Formula & Space group & Functional & Result \\
\hline
K2Zn3SnP4 & Cm & r2SCAN+rVV10 & density 3.81 g/cm³; energy above competing phases 7 meV/atom; cohesive energy 2.90 eV/atom \\
KCu2AsS3(010) slab & P-1 & DFT-r2SCAN & surface energy 0.26 J/m2 \\
NbIrB3 & Cmcm & DFT-r2SCAN & volume 9.6 Å³/atom \\
PrY7V8O32(101) slab & I-4 & DFT-r2SCAN & surface energy 1.13 J/m2 \\